Calculated properties

When a single Mo adatom on the Ru(0001) surface alloy with 25 at.% Ag in the outermost layer is calculated with transition-state theory on PBEsol (remark: not checked against measurements; the added element's arrangement is assumed), the hopping rate per path in the easiest direction at 25 °C is 1.8e-25 s⁻¹, the hopping rate per path in the easiest direction at 100 °C is 5.6e-18 s⁻¹, the hopping rate per path in the easiest direction at 250 °C is 1.9e-09 s⁻¹ and the hopping rate per path in the easiest direction at 400 °C is 0.00010 s⁻¹.

We ran transition-state theory on r²SCAN+rVV10 on a single Cu adatom on W(110) with Al in a quarter of its top layer (remark: not checked against measurements; the added element's arrangement is assumed) and found that its hopping rate per path in the easiest direction at 25 °C is 5000 s⁻¹, its hopping rate per path in the easiest direction at 100 °C is 250000 s⁻¹, its hopping rate per path in the easiest direction at 250 °C is 2.2e+07 s⁻¹ and its hopping rate per path in the easiest direction at 400 °C is 2.6e+08 s⁻¹.

We ran transition-state theory on r²SCAN+rVV10 with RPBE's prefactor on a single Ru adatom on the Co(0001) surface alloy with 25 at.% In in the outermost layer (remark: not checked against measurements; the adatom is metastable, as it's lower once it enters or rearranges the surface; the added element's arrangement is assumed) and found that its hopping rate per path in the easiest direction at 25 °C is 1.3e-06 s⁻¹, its hopping rate per path in the easiest direction at 100 °C is 0.0061 s⁻¹, its hopping rate per path in the easiest direction at 250 °C is 95 s⁻¹ and its hopping rate per path in the easiest direction at 400 °C is 20000 s⁻¹.

We ran transition-state theory on PBEsol with r²SCAN+rVV10's prefactor on a single Sb adatom on Ag(111) (remark: the same calculation in r2SCAN+rVV10 missed its lab check on barriers; only a scale, as the barrier is under 3 kT) and found that its hopping rate per path in the easiest direction at 25 °C is 9.3e+10 s⁻¹, its hopping rate per path in the easiest direction at 100 °C is 1.7e+11 s⁻¹, its hopping rate per path in the easiest direction at 250 °C is 3.2e+11 s⁻¹ and its hopping rate per path in the easiest direction at 400 °C is 4.6e+11 s⁻¹.

We ran transition-state theory on RPBE with PBEsol's prefactor on a single Rh adatom on Rh(111) with 25% of the surface-layer atoms replaced by Cu (remark: not checked against measurements; the added element's arrangement is assumed) and found that its hopping rate per path in the easiest direction at 25 °C is 1.4e+06 s⁻¹, its hopping rate per path in the easiest direction at 100 °C is 2.4e+07 s⁻¹, its hopping rate per path in the easiest direction at 250 °C is 6.3e+08 s⁻¹ and its hopping rate per path in the easiest direction at 400 °C is 3.8e+09 s⁻¹.

When an isolated Ru adatom on Cu(100) covered with 0.25 ML of C is calculated with transition-state theory on PBEsol (remark: not checked against measurements; the adatom is metastable, as it's lower once it enters or rearranges the surface; the added element's arrangement is assumed; the prefactor is assumed, and may be tenfold off), the hopping rate per path in the easiest direction at 25 °C is 310000 s⁻¹, the hopping rate per path in the easiest direction at 100 °C is 1.1e+07 s⁻¹, the hopping rate per path in the easiest direction at 250 °C is 7.5e+08 s⁻¹ and the hopping rate per path in the easiest direction at 400 °C is 8.2e+09 s⁻¹.

When a single Mo adatom on one layer of pseudomorphic Rh on Ir(111) is calculated with transition-state theory on RPBE with r²SCAN+rVV10's prefactor (remark: not checked against measurements; the added element's arrangement is assumed), the hopping rate per path in the easiest direction at 25 °C is 37000 s⁻¹, the hopping rate per path in the easiest direction at 100 °C is 1.5e+06 s⁻¹, the hopping rate per path in the easiest direction at 250 °C is 9.8e+07 s⁻¹ and the hopping rate per path in the easiest direction at 400 °C is 1e+09 s⁻¹.

When a single F adatom on Ti(0001) is calculated with transition-state theory on RPBE with PBEsol's prefactor (remark: the same calculation in r2SCAN+rVV10 missed its lab check on barriers), the hopping rate per path in the easiest direction at 25 °C is 1e+07 s⁻¹, the hopping rate per path in the easiest direction at 100 °C is 1.5e+08 s⁻¹, the hopping rate per path in the easiest direction at 250 °C is 3e+09 s⁻¹ and the hopping rate per path in the easiest direction at 400 °C is 1.6e+10 s⁻¹.

We ran transition-state theory on PBEsol with r²SCAN+rVV10's prefactor on a single Cu adatom on Mo(110) (remark: the same calculation in r2SCAN+rVV10 missed its lab check on barriers) and found that its hopping rate per path in the easiest direction at 25 °C is 3.1e+07 s⁻¹, its hopping rate per path in the easiest direction at 100 °C is 2.6e+08 s⁻¹, its hopping rate per path in the easiest direction at 250 °C is 2.8e+09 s⁻¹ and its hopping rate per path in the easiest direction at 400 °C is 1.1e+10 s⁻¹.

When an isolated Ni atom on pristine Pnma-NiSi(010) (b < a, c) is calculated with transition-state theory on RPBE with r²SCAN+rVV10's prefactor (remark: the same calculation in r2SCAN+rVV10 missed its lab check on barriers; the thin slab distorts; the surface is metastable, as it has a lower form), the hopping rate per path in the easiest direction at 25 °C is 0.00020 s⁻¹, the hopping rate per path in the easiest direction at 100 °C is 0.41 s⁻¹, the hopping rate per path in the easiest direction at 250 °C is 2500 s⁻¹ and the hopping rate per path in the easiest direction at 400 °C is 300000 s⁻¹.

When a single Pt adatom on bare β-Mo2N(001) is calculated with transition-state theory on r²SCAN+rVV10 with rev-vdW-DF2's prefactor (remark: this method missed its lab check on barriers; the slab's magnetism may be an artefact), the hopping rate per path in the easiest direction at 25 °C is 1.9e-16 s⁻¹, the hopping rate per path in the easiest direction at 100 °C is 8.9e-11 s⁻¹, the hopping rate per path in the easiest direction at 250 °C is 0.00026 s⁻¹ and the hopping rate per path in the easiest direction at 400 °C is 1.0 s⁻¹.

When a single Mo atom adsorbed on a pseudomorphic Nb bilayer on Ta(110) is calculated with transition-state theory on r²SCAN+rVV10 (remark: not checked against measurements; the added element's arrangement is assumed), the hopping rate per path in the easiest direction at 25 °C is 1.2e+06 s⁻¹, the hopping rate per path in the easiest direction at 100 °C is 2.1e+07 s⁻¹, the hopping rate per path in the easiest direction at 250 °C is 5.5e+08 s⁻¹ and the hopping rate per path in the easiest direction at 400 °C is 3.3e+09 s⁻¹.

We ran transition-state theory on PBEsol with r²SCAN+rVV10's prefactor on a single Bi adatom on monolayer MoS2 (remark: the same calculation in r2SCAN+rVV10 missed its lab check on barriers; the program warned about an electronic state; only a scale, as the barrier is under 3 kT) and found that its hopping rate per path in the easiest direction at 25 °C is 5.1e+10 s⁻¹, its hopping rate per path in the easiest direction at 100 °C is 8.1e+10 s⁻¹, its hopping rate per path in the easiest direction at 250 °C is 1.4e+11 s⁻¹ and its hopping rate per path in the easiest direction at 400 °C is 1.8e+11 s⁻¹.